Substitutional Se (Se_Si) in diamond cubic silicon (charge +1, spin 1/2, about Td symmetry, nucleus: Se with 4 Si at 2.51 to 2.54 Å, part of the defect, 2.51 Å from the atom with the most spin) was studied in HSE06 hybrid DFT (remark: the isotropic part lacks core polarization; in a test radical the isotropic part was over 25% off the all-electron value), where its smallest-magnitude principal value of the ⁷⁷Se hyperfine tensor equals 1806 MHz, its principal value of A(⁷⁷Se) of intermediate magnitude equals 1806 MHz and its selenium-77 hyperfine interaction tensor eigenvalue with the largest absolute value equals 1806 MHz.